When beta-molybdenum trichloride is calculated with rev-vdW-DF2 (remark: not checked against measurements; open d shells are described poorly without a U), the harmonic-phonon reaction enthalpy for formation from solid Mo and Cl2 gas (298 K, 1 bar) is -1.047 eV atom⁻¹.